| formula | space group | case | method | remark | result |
|---|---|---|---|---|---|
| aqueous reaction with reactants H2O2 and Si(OH)3(SiH2OH) and products H2O and Si(OH)3(OSiH2OH) | - | pure water as a continuum only, non-dissociated solutes at 1 mol/L | PBE0-D3(BJ)/SMD//B3LYP-D4 | checked against only a few measurements | free energy of reaction ΔGr (T = 25 °C) -557.0 kJ mol⁻¹ |
| bare Ge(100) in the p(2×2) buckled-dimer reconstruction | - | B atom (in BCl2; bonded to 2 Cl, and to Ge of the surface) of reacted BCl3 (split into BCl2 (on Ge) and Cl (on Ge)), surface coverage 0.78 nm⁻² | r2SCAN ΔSCF on r2SCAN+rVV10 geometries | not checked against measurements; other products may be lower | initial-state component of the B 1s binding energy shift with respect to B coordinated by 3 Cl atoms in gaseous BCl3 -1.04 eV |
| the (11-20) twin boundary in WC-type TaN | - | - | DFT-r2SCAN | not checked against measurements | interfacial energy of the grain boundary 0.938 J m⁻²; excess volume per unit area 0.11 angstrom |
| bare W(110) slab | - | MoCl5 adsorbed on a full inhibitor layer of ethanethiol (bound by EtSH → C2H5S* + ½ H2; 6.1 per nm²), 1.48 nm² supercell | transition-state theory on r2SCAN+rVV10 | not checked against measurements; each molecule is taken to wait as the bound ion; the adsorbed precursor is ionized, so this holds only at about one per cell; with estimated vibrations | Arrhenius desorption activation energy of the intact molecule at 400 °C 1.86 eV; base-10 logarithm of the Arrhenius A factor for non-dissociative desorption in s⁻¹ at 400 °C 16.8; log10(k_des/s⁻¹) for molecular desorption at 250 °C -1.1; log10(k_des/s⁻¹) for molecular desorption at 400 °C 2.9; log10(k_des/s⁻¹) for molecular desorption at 550 °C 5.4 |
| a bilayer of α-In2Se3-type Ga2Se3 (fourfold side down) in AbBcA BaAcB stacking | - | sites lettered from the bottom, anions in capitals | rev-vdW-DF2 with spin-orbit coupling | not checked against measurements; rough, as the gap is nearly or fully closed | VBM with respect to the top-side vacuum level (at 0.29 of the way from Γ to M) -6.164 eV; layer-resolved VBM weight (layer 1, numbered bottom to top) 0.00 %; layer-resolved VBM weight (layer 2, numbered bottom to top) 100 %; conduction band minimum at Γ relative to the top vacuum level -6.113 eV; CBM weight on layer 1 from the bottom 88 %; CBM weight on layer 2 from the bottom 12 % |
| aqueous cleavage of the Si-O bond of Si(OH)-O at a corner of the cube Si8O12, whose other corners bear H (a cluster model of SiO2) by HF with H3O⁺ | - | associative route in 1 M pre-associated etchant with 3 extra explicit solvent waters | ωB97M-V/SMD//B3LYP-D4 | this method missed its lab check | relative electronic energy of the product complex (separated reactants set to zero) -57.7 kJ mol⁻¹ |
| amorphous indium gallium zinc oxide with an atomic ratio of In:Ga:Zn = 2:1:1 | - | Zn atom (bonded to 4 O; 3.50 Å from the defect) at interstitial H (charge +1; as a hydroxyl; nearest metals In at 2.6 Å, In at 2.8 Å, Ga at 2.8 Å, In at 2.9 Å and Ga at 3.1 Å) | LAK on r2SCAN geometries | such values missed their lab check; a learned potential made the glass; the sign means little, as η is near 1 | electric quadrupole interaction constant C_Q(⁶⁷Zn) -20.5 MHz |
| anatase (titanium dioxide) | - | Fe_Ti, charge -2, spin 2, about D2d symmetry, nucleus: Ti with 6 O at 1.83 to 2.00 Å, 3.75 Å from the atom with the most spin, mean of 4 alike | DD-PBE0 on HSE06 geometries | not checked against measurements | e²qQ/h of ⁴⁷Ti -24.7 MHz |
| CH3CH(CH3)NHCCH adsorbate on the Co/Si-terminated CoSi(100) facet | - | - | rev-vdW-DF2 | this method missed its lab check on binding energies | harmonic-oscillator adsorption free energy at 10 Pa, 200 °C -1.38 eV; harmonic-oscillator adsorption free energy at 10 Pa, 300 °C -1.08 eV; harmonic-oscillator adsorption free energy at 10 Pa, 400 °C -0.78 eV |
| H at an O vacancy site in amorphous In Ga oxide with In and Ga in the atomic ratio 2:1 | - | Fermi level at the CBM, ½O2 and ½H2 as reference states, averaged over 3 sites with 2 In and 2 Ga as nearest neighbors | DFT-HSE06 | a learned potential made the glass; not checked against measurements; some of its traps are shallow in r2SCAN, and may ionise in a larger cell | formation energy at charge -1 5.11 eV |
| gas-phase dissociative ionization e⁻ + InF3(thf) → InF3⁺ + THF + 2 e⁻ | - | thf: tetrahydrofuran | r2SCAN-D4//ωB97X-D3(BJ) | not checked against measurements | 0 K thermochemical limit for the reaction 13.90 eV |
| wurtzite GaN co-doped with Mg (12.5% of cation sites) and Mo (4.17% of cation sites) | - | zero stress, one Ga40Mg6Mo2N48 special quasirandom structure (SQS) | r2SCAN+rVV10 | - | density (ρ) 5.662 g/cm3; effective polar phonon wavenumber perpendicular to c 517 cm-1; effective polar phonon frequency along c 478 cm-1 |
| zinc blende Si0.5Ge0.5 | - | B_i, alloy with ordered site occupancy, spin-only moment 1 μ_B at charge state 0, 0 μ_B at charge state -1, higher-energy metastable configuration at charge state -1 | HISS | one charge is never the lowest (negative U); a lower electronic state was found; such barriers missed their lab check, and real ones can be far lower | ΔEb for electron capture, q = 0 (classical, from potential energy curves along the configuration coordinate) 0.03 eV; electron capture barrier from Marcus theory (initial charge state 0) 0.02 eV |
| alpha-quartz silica | #154 | N_i, charge state 0, C1 symmetry | RPBE at r2SCAN's lattice | - | nitrogen–oxygen bond distance in the defect center 1.324 angstrom |
| low-density amorphous InGaZnO4 (4.75 g/cm³) | - | O atom (bonded to 2 Ga and 1 Zn; 3.77 Å from the defect) at an O vacancy (charge +2; the missing O was bonded to 1 In, 1 Ga and 1 Zn; nearest metals Zn at 2.0 Å, In at 2.3 Å, Ga at 2.9 Å, Zn at 3.2 Å and Ga at 3.3 Å) | DFT-r2SCAN | not checked against measurements; a learned potential made the glass; without the cell's charged background, about 0.2 eV higher per unit of positive charge; with the core hole its sign may differ | initial-state ΔBE(O 1s) vs. the O mean in the defect-free film 0.83 eV; initial-state O 1s core-level binding energy shift relative to the same atom in the defect-free structure 0.22 eV |
| single Na atom on freestanding monolayer 1H-MoSe2 with an O_Se substitutional defect in the upper face | - | - | r2SCAN+rVV10 | not checked against measurements | out-of-plane diffusion barrier across the sheet from the top side, from the landing site 5.48 eV; out-of-plane diffusion barrier across the sheet from the bottom side, from the landing site 4.97 eV |
| N vacancy close to the Si(001)/Si3N4 interface | - | layer: amorphous Si3N4, distance from interface 2: 4.3 Å, bonded atoms: 3 Si | DFT-HSE06 | one site in one model; this method missed its lab check | effective correlation energy U_eff at charge state 0 0.82 eV |
| a single Rh adatom at a B step (with a triangular microfacet), with Ta in every second site of its edge, of Rh(111) | - | - | transition-state theory on r2SCAN+rVV10 with PBEsol's prefactor | this method missed its lab check on barriers; the slab's magnetism may be an artefact; the added element's arrangement is assumed; the prefactor is assumed, and may be tenfold off | push-out rate per path for descending the step at 25 °C 2.2e+09 s⁻¹; push-out rate per path for descending the step at 100 °C 9e+09 s⁻¹; push-out rate per path for descending the step at 250 °C 4.4e+10 s⁻¹; push-out rate per path for descending the step at 400 °C 1.1e+11 s⁻¹ |
| bare TiN(100) slab | - | tetrakis(dimethylamido)molybdenum adsorbed on a full inhibitor layer of butanethiol (bound by BuSH → C4H9S* + ½ H2; 5.6 per nm²), less one molecule per cell,, 1.78 nm² supercell | transition-state theory on optB88-vdW//r2SCAN+rVV10 | not checked against measurements; its electronic state is in doubt; the reference layer relaxed to a lower form; with estimated vibrations | log10(k_des/s⁻¹) for molecular desorption at 150 °C 8.6; log10(k_des/s⁻¹) for molecular desorption at 250 °C 10.6; log10(k_des/s⁻¹) for molecular desorption at 350 °C 11.9 |
| amorphous In-Ga-Zn oxide (In:Ga:Zn = 1:1:2) | - | O atom (bonded to 1 In, 1 Ga and 2 Zn; 2.77 Å from the defect) at an O vacancy (charge 0; the missing O was bonded to 1 In and 3 Zn; nearest metals In at 1.6 Å, Zn at 1.8 Å, Zn at 2.3 Å, Zn at 2.4 Å and Ga at 3.6 Å) | DFT-r2SCAN | not checked against measurements; a learned potential made the glass; with the core hole its sign may differ | initial-state ΔBE(O 1s) vs. the O mean in the defect-free film 0.49 eV; initial-state O 1s core-level binding energy shift relative to the same atom in the defect-free structure 0.35 eV |
| diamond cubic silicon | #227 | Cl_i-S_Si, charge 0, spin 1/2, about Cs symmetry, nucleus: Si with 3 Si at 2.30 to 2.31 Å, with the most spin | DFT-HSE06 | the isotropic part lacks core polarization | weakest principal silicon-29 hyperfine coupling -38.4 MHz; ²⁹Si principal hyperfine coupling constant (intermediate in magnitude) -39.0 MHz; silicon-29 hyperfine interaction along the principal axis of strongest coupling -194 MHz |
| Ru(0001) (clean surface) | - | C atom (bonded to H and 2 C, and to Ru of the surface; one of 5 alike) of intact adsorbed benzaldehyde, surface coverage 0.99 nm⁻² | PBEsol ΔSCF on r2SCAN+rVV10 geometries | its lab check passed, but had no case like this | C 1s core-level binding energy relative to EF (calibrated against one experimental peak) 284.40 eV |
| fcc Cu(111)/F (12 atoms/nm²)/fcc Cu(111) interface | - | lower layer first, close-packed directions parallel, aligned electrodes | DFT-r2SCAN | an idealized interface | Bader charge per area on the F (positive = electron loss) -9.0 e/nm² |
| the gas-phase protolysis TaCl5 + (CH3)2NNH2 → Ta(CH3N(CH3)NH)Cl4 + HCl | - | - | ωB97M-V//ωB97X-D3(BJ) | this method missed its lab check on activation energies | 298 K activation enthalpy for the singlet channel measured from the separated-reactant asymptote -9.1 kJ mol⁻¹ |
| N-doped Nb(110) (one substitutional N in the topmost layer) | - | N does not stay on-site when relaxed | BEEF-vdW on rescaled rev-vdW-DF2 geometries | the same calculation in rev-vdW-DF2 missed its lab check on pure metals | reaction energy of N-for-Nb substitution by NH3 gas, with 3/2 H2(g) and solid Nb as by-products -0.32 eV; seg. energy (ref. like site at depth 4.6 Å, negative favors this site) -1.33 eV |
| C2H2 adsorbate on the Si/Ti-terminated Ti5Si3(0001) facet | - | - | rev-vdW-DF2 | the program warned about an electronic state | adsorption zero-point energy difference, adsorbed minus free state 0.07 eV; adsorbate net charge from Bader charge analysis -1.69 e; ΔWF on adsorption, 1.44 nm² per adsorbate -0.19 eV; highest adsorbate normal-mode frequency (harmonic approximation) 2996 cm-1 |
| contact between (111)-oriented fcc Al and (110)-oriented CsCl-type RuAl | - | layers bottom-up, 13:7 surface cells, max. strain 1.2%, close-packed directions parallel | DFT-r2SCAN | this method missed its lab check; an idealized interface; it has moments that may be an artifact | work of adhesion between bottom Al and top RuAl 3.84 J m⁻² |
| gas-phase dissociative electron attachment e⁻ + c-C4H3F5 → C4H2F5 (SMILES FC1[CH]C(F)(F)C1(F)F) + H⁻ | - | parent molecule: 1,1,2,2,3-pentafluorocyclobutane | ωB97M-V//ωB97X-D3(BJ) | not checked against measurements | 0 K thermochemical limit for the reaction 3.63 eV |
| wet-etch step in which aqueous HF2⁻ and NH4⁺ together break the Ga-O bond of the Ga2O3 model Ga(OH)2(H2O)-OGa(OH)2(H2O) | - | extra explicit H2O: 3, etchant: 1 mol/L, preassociated, pathway: metal binds incoming ligand first | LC-ωPBE-D3(BJ)/SMD//B3LYP-D4 | this method missed its lab check; includes the metal's uptake of water; the metal may hold too few waters; forms with a further bridge, which can be much lower, were left out | G_rel of the product complex (25 °C, reference: infinitely separated reactants) -16.0 kJ mol⁻¹ |
| WSi2 (tungsten disilicide) | #139 | N_i | RPBE + defect scattering theory | not checked against measurements; only the initial slope, as a whole at.% may add far less | isotropic average of the dilute-limit defect resistivity per at.% 83.4 μΩ cm per at.% |
| silicon-rich amorphous SiN:H network in which H makes up 13% of the atoms (Si52N56H16 cell) | - | reaction Si-N + H2O → Si-OH + H-N of one molecule with one Si-N bond, at one 1.75 Å bond picked as typical, with the attacked Si bonded to 1 H and 3 N, and the leaving N to 3 Si at angles of 108° and 125° to the bond, at the transition state | r2SCAN+rVV10 | the glass is a bond-switching model; the attacked bond doesn't fully break | imaginary wavenumber ν̃‡ with the spectator glass atoms fixed 724 cm-1; separation between the Si under attack and the departing N 1.88 angstrom; Si–O_mol distance at the attacked Si 1.96 angstrom; d(O_molecule–H_transferred) 1.36 angstrom; d(N_leaving–H_transferred) 1.18 angstrom |
| hexagonal La2O3 | P-3m1 | Al on La's site, in its lowest form at each charge | DFT-r2SCAN | not checked against measurements | V_rel (q = 0) -4.3 Å^3; dE_f/dε for biaxial strain in the (001) plane, tension positive, q = 0 227 meV/%; strain derivative of the defect formation energy under uniaxial tension along [100], charge state 0 43 meV/% |